DFT results

CuSr2O2I (R-3m, #166)
functional: DFT (LDA)
c33: 90.47 GPa
c44: 17.60 GPa
isotropic Poisson ratio (VRH): 0.338
longitudinal sound speed in the polycrystalline material: 4.135 km/s
polycrystalline transverse sound velocity: 2.044 km/s
θD from elastic constants: 242.6 K

HfTa2SiC4 (P3m1, #156)
functional: DFT-HSE06
bulk modulus K: 205 GPa

AlGa5In2P8 (P3m1, #156)
functional: GFN1-xTB (tight binding)
G_Hill: 34.57 GPa
E_Hill: 89.19 GPa
c11: 118.1 GPa
c12: 48.35 GPa
c13: 38.63 GPa
c33: 151.2 GPa

AlN (P42/mnm), -1.5% uniaxial strain along [110]
functional: DFT-PBEsol
theoretical bandgap energy: 3.8 eV
measured: unstrained AlN (2H, P63mc): band gap 6.2 eV (300 K)